| formula | system | functional | remark | result |
|---|---|---|---|---|
| amorphous HfO₂ with 6.7 OH/nm² | reaction OctPO3H2* → OctPO3H2 at a full inhibitor layer of octylphosphonic acid (bound by OctPO3H2 + OH* → PC8H17O3* + H* + H2O; 5.0 per nm²), 1.19 nm² cell | transition-state theory on optB88-vdW//r2SCAN+rVV10 | r2SCAN+rVV10 missed its lab check on layers' densities and losses; from a constrained structure, not a true saddle; one patch of a glass that a learned potential made; with estimated vibrations | Arrhenius activation energy of the forward reaction at 250 °C 0.33 eV; log10 of the forward reaction rate constant in s⁻¹, T = 250 °C 10.3 |
| Si(100)-(2×1), with one H on each dimer atom, carrying the product of Si-H* + Ru(C6H6)(chd) → Si-Ru(C6H6)(chd·H)* | reaction Ru(C6H6)(chd·H)* + H2 → RuH(C6H6)* + chd·H2, 1.18 nm² cell, gas at 10 Pa | transition-state theory on rev-vdW-DF2//r2SCAN+rVV10 | not checked against measurements; a higher saddle may lie on the way; a lower path may exist; the saddle covers only part of the step | log10[k(250 °C)/s⁻¹] for the adsorbed precursor state reacting 2.1 |